* CaP7 in P21/c, (10-1) surface, ending in Ca over 2 P: r2SCAN average surface stress (fxx + fyy)/2 (positive in tension) 0.6 N/m
* CrIn3F6 in R-3, (01-12) surface, In-terminated, with F beneath: r2SCAN+U average surface stress (fxx + fyy)/2 (positive in tension) 0.3 N/m